{"formula": "MoN", "sg": "Pnma", "case": "germanium substitutional on nitrogen (Ge(N))", "xc": "PBEsol on r2SCAN geometries", "remark": "not checked against measurements; the perfect host can distort, which makes this less sure", "solution energy (against bulk Ge and N2) [eV]": 5.12}
{"formula": "ZrSi2", "sg": "Cmcm", "case": "manganese substitutional on silicon (Mn(Si)), most favorable crystallographically distinct site", "xc": "r2SCAN", "remark": "not checked against measurements", "solution energy (against bulk Mn and bulk Si) [eV]": 0.62}
{"formula": "NiAl", "sg": "Pm-3m", "case": "V on Al's site", "xc": "optB86b-vdW on r2SCAN geometries", "remark": "not checked against measurements", "solution energy (against bulk V and bulk Al) [eV]": 1.28}
{"formula": "W2C", "sg": "P-31m", "case": "beryllium substitutional on tungsten (Be(W)), chemical potentials bounded by the elemental phases or spontaneous vacancy formation, competing compounds not considered", "xc": "r2SCAN", "remark": "not checked against measurements", "solution energy (W-rich, Be from bulk Be) [eV]": 0.71, "solution energy (C-rich, Be from bulk Be) [eV]": 0.66}
{"formula": "MoSi2", "sg": "I4/mmm", "case": "iron interstitial defect (Fe(i))", "xc": "optB86b-vdW on r2SCAN geometries", "remark": "not checked against measurements; may not be converged with the cell's size", "solution energy (against bulk Fe) [eV]": 3.16}
{"formula": "Ti2AlN", "sg": "P63/mmc", "case": "hafnium substitutional on titanium (Hf(Ti))", "xc": "optB86b-vdW on r2SCAN geometries", "remark": "not checked against measurements", "solution energy (against bulk Hf and bulk Ti) [eV]": 0.47}
{"formula": "normal-density amorphous SiO2 generated by bond switching", "case": "one HCl molecule, min.-energy site, 1 cell, d(center–nearest atom) = 3.1 Å in pristine glass, min. contact d(H···O) = 1.89 Å", "xc": "PBE0-D3(BJ) on r2SCAN+rVV10 geometries", "remark": "not checked against measurements; the glass is a bond-switching model", "solution energy (from the free gas, negative if bound) [eV]": -0.37}
{"formula": "Au interstitial in a-La2O3", "case": "charge state +3, E_F at midgap, averaged over the lowest-energy site of each cell", "xc": "r2SCAN+rVV10 on r2SCAN geometries", "remark": "not checked against measurements; a learned potential made the glass; the glass settled further in some cells", "solution energy (against bulk Au) [eV]": 3.46, "solution energy (against a free Au atom) [eV]": -0.36}
{"formula": "TiN", "sg": "Fm-3m", "case": "interstitial P, most stable site, P takes a site of N and pushes that atom out, P next to 6 Ti and 2 N, host N displaced off the lattice sites, P taken from PH3 with release of H2", "xc": "PBEsol on rescaled r2SCAN geometries", "remark": "not checked against measurements; the small cell strains the interstitial, raising its energy", "solution energy (without zero-point energy) [eV]": 8.27, "solution energy (with zero-point energy from r2SCAN) [eV]": 8.12}
{"formula": "Ru interstitial in a-WO3", "case": "charge state +1, E_F at midgap, averaged over the lowest-energy site of each cell", "xc": "HSE06 on r2SCAN geometries", "remark": "not checked against measurements; a learned potential made the glass; charge or spin leaves the guest in some cells; an electronic state is unsure; the glass settled further in some cells; this method may prefer other sites", "solution energy (against a free Ru atom) [eV]": -5.70}
{"formula": "Mo3Al", "sg": "Pm-3n", "case": "lithium substitutional on aluminum (Li(Al)), chemical potentials bounded by the elemental phases or spontaneous vacancy formation, competing compounds not considered", "xc": "PBEsol on r2SCAN geometries", "remark": "not checked against measurements", "solution energy (Mo-rich, Li from bulk Li) [eV]": 1.08, "solution energy (Al-rich, Li from bulk Li) [eV]": 2.03}
{"formula": "NiSi", "sg": "Pnma", "case": "interstitial Be", "xc": "optB86b-vdW on r2SCAN geometries", "remark": "not checked against measurements", "solution energy (against bulk Be) [eV]": 1.03}
{"formula": "Mn interstitial in a-Si3N4", "case": "charge state 0, averaged over the lowest-energy site in each cell", "xc": "r2SCAN", "remark": "not checked against measurements; a learned potential made the glass; the guest binds to a flaw of the glass in some cells", "solution energy (against bulk Mn) [eV]": 0.08, "solution energy (against a free Mn atom) [eV]": -3.14}
{"formula": "W", "sg": "Pm-3n", "case": "substitutional vanadium, most favorable crystallographically distinct site", "xc": "r2SCAN", "remark": "not checked against measurements", "solution energy (against bulk V) [eV]": -0.26}
{"formula": "V2AlC", "sg": "P63/mmc", "case": "Re on Al's site", "xc": "optB86b-vdW on r2SCAN geometries", "remark": "not checked against measurements", "solution energy (against bulk Re and bulk Al) [eV]": 1.01}
{"formula": "Mo2N", "sg": "I41/amd", "case": "rhenium substitutional on molybdenum (Re(Mo))", "xc": "RPBE on r2SCAN geometries", "remark": "not checked against measurements; the host's order may not be its lowest; the perfect host can distort, which makes this less sure; may not be converged with the cell's size", "solution energy (against bulk Re and bulk Mo) [eV]": 0.65}
{"formula": "Mo interstitial in a-Y2O3", "case": "charge state +4, E_F at midgap, averaged over the lowest-energy site of each cell", "xc": "PBEsol on r2SCAN geometries", "remark": "not checked against measurements; a learned potential made the glass; the glass settled further in some cells; this method may prefer other sites", "solution energy (against bulk Mo) [eV]": 0.90, "solution energy (against a free Mo atom) [eV]": -6.22}
{"formula": "RuSi", "sg": "Pm-3m", "case": "tantalum interstitial defect (Ta(i))", "xc": "RPBE on r2SCAN geometries", "remark": "not checked against measurements; it pushes an atom of Si off its site", "solution energy (against bulk Ta) [eV]": 6.37}
{"formula": "ZrC", "sg": "Fm-3m", "case": "indium substitutional on carbon (In(C))", "xc": "RPBE on r2SCAN geometries", "remark": "not checked against measurements", "solution energy (against bulk In and diamond) [eV]": 5.62}
{"formula": "Ta", "sg": "P42/mnm", "case": "substitutional lithium (Li(Ta)), most favorable crystallographically distinct site", "xc": "PBEsol on r2SCAN geometries", "remark": "not checked against measurements", "solution energy (against bulk Li) [eV]": 1.49}
{"formula": "TiB2", "sg": "P6/mmm", "case": "carbon interstitial defect (C(i)), minimum-energy position, C with 2-fold B coordination, matrix B forced off lattice sites, for CH4 decomposing to dissolved C and free H2", "xc": "r2SCAN", "remark": "not checked against measurements", "solution energy (without zero-point energy) [eV]": 7.55, "solution energy (with zero-point energy) [eV]": 7.04}
{"formula": "HfN", "sg": "Fm-3m", "case": "palladium substitutional on nitrogen (Pd(N)), chemical potentials bounded by the elemental phases or spontaneous vacancy formation, competing compounds not considered", "xc": "PBEsol on r2SCAN geometries", "remark": "not checked against measurements", "solution energy (Hf-rich, Pd from bulk Pd) [eV]": 3.11, "solution energy (N-rich, Pd from bulk Pd) [eV]": 5.01}
{"formula": "TaN", "sg": "P-62m", "case": "Ti on Ta's site, the lowest of the inequivalent sites, rich limits set by the pure elements or spontaneous vacancies, ignoring other compounds", "xc": "PBEsol on r2SCAN geometries", "remark": "not checked against measurements; may not be converged with the cell's size", "solution energy (Ta-rich, Ti from bulk Ti) [eV]": -1.39, "solution energy (N-rich, Ti from bulk Ti) [eV]": -4.08}
{"formula": "TiSi2", "sg": "Fddd", "case": "V on Ti's site, rich limits set by the pure elements or spontaneous vacancies, ignoring other compounds", "xc": "r2SCAN", "remark": "not checked against measurements", "solution energy (Ti-rich, V from bulk V) [eV]": 0.29, "solution energy (Si-rich, V from bulk V) [eV]": -1.30}
{"formula": "PtAl2", "sg": "Fm-3m", "case": "osmium substitutional on aluminum (Os(Al))", "xc": "r2SCAN", "remark": "not checked against measurements", "solution energy (against bulk Os and bulk Al) [eV]": 2.70}
{"formula": "an extra Ta atom in organosilicate glass (SiCOH) with CH2 as a quarter of its bridges", "case": "charge 0, mean over cells' lowest sites", "xc": "HSE06 on r2SCAN geometries", "remark": "not checked against measurements; the glass is a bond-switching model", "solution energy (against a free Ta atom) [eV]": -3.65}
{"formula": "IrAl", "sg": "Pm-3m", "case": "bromine trapped by the iridium vacancy, Br with 8 Al and 5 Ir neighbors, including Ir vacancy formation, chemical potentials from gaseous Br2 for Br and the pure element for Ir", "xc": "r2SCAN", "remark": "not checked against measurements; the real crystal is probably full of vacancies, unlike this ideal one", "solution energy (without zero-point energy) [eV]": 6.41, "solution energy (with zero-point energy) [eV]": 6.42}
{"formula": "ScAl", "sg": "Pm-3m", "case": "Mn on Al's site, rich limits set by the pure elements or spontaneous vacancies, ignoring other compounds", "xc": "PBEsol on r2SCAN geometries", "remark": "not checked against measurements", "solution energy (Sc-rich, Mn from bulk Mn) [eV]": -0.11, "solution energy (Al-rich, Mn from bulk Mn) [eV]": 0.83}
{"formula": "OsAl", "sg": "Pm-3m", "case": "Mn on Al's site", "xc": "PBEsol on r2SCAN geometries", "remark": "not checked against measurements", "solution energy (against bulk Mn and bulk Al) [eV]": 0.64}
{"formula": "V2N", "sg": "P-31m", "case": "rhodium substitutional on nitrogen (Rh(N)), lowest-energy inequivalent site, rich limits bounded by the elemental phases or spontaneous vacancy formation, competing compounds not considered", "xc": "r2SCAN", "remark": "not checked against measurements", "solution energy (V-rich, Rh from bulk Rh) [eV]": 2.93, "solution energy (N-rich, Rh from bulk Rh) [eV]": 6.21}
{"formula": "Ge interstitial in a-Si4O5N2", "case": "charge state 0, averaged over the lowest-energy site in each cell", "xc": "PBEsol on r2SCAN geometries", "remark": "not checked against measurements; a learned potential made the glass", "solution energy (against bulk Ge) [eV]": 1.33, "solution energy (against a free Ge atom) [eV]": -2.82}
{"formula": "Ta4N3", "sg": "I4/mmm", "case": "sodium interstitial defect (Na(i)), vacancy-ordered rock-salt structure", "xc": "r2SCAN", "remark": "not checked against measurements; the ideal crystal is unstable in this method", "solution energy (against bulk Na) [eV]": 8.76}